hydroxylated anatase TiO2(001), with 4.7 terminal OH per nm², C atom (bonded to 2 O and C) of intact adsorbed EtCOOH, coverage 0.78 per nm² by r²SCAN+rVV10 (remark: the real surface's full reconstruction is left out) → C-O bond length (min) 1.26 Å, maximum bond distance r_max(C–O) 1.27 Å, internuclear distance of the carbon-carbon bond 1.50 Å, height relative to the topmost heavy atom of the surface before adsorption 1.3 Å
unfunctionalized (10-10) face of ZnO in the wurtzite structure, C atom (in C2H3O2; bonded to 2 O and C) of reacted acetic acid (split into C2H3O2 (on Zn) and H (on O)), surface concentration Γ = 0.75 nm⁻² by r²SCAN+rVV10 (remark: other products may be lower) → C-O bond length (min) 1.26 Å, maximum bond distance r_max(C–O) 1.27 Å, internuclear distance of the carbon-carbon bond 1.50 Å, height relative to the topmost heavy atom of the surface before adsorption 2.4 Å